DFT results

1. LaO(O2) in Cmcm: HSE06 (remark: the magnetic order is undecided) magnetic moment 0.0 μB per atom
2. K2TeO3 in P-3: r²SCAN density 3.49 g/cm³, energy above competing phases -104 meV/atom, cohesive energy 3.72 eV/atom
3. ordered Ba1.5Sr0.5ZnWO6 in No. 160: HSE06 calculated band gap 4.5 eV
4. Sc4ZrN4 in No. 166, (10-17)-oriented surface: r²SCAN work function 2.6 eV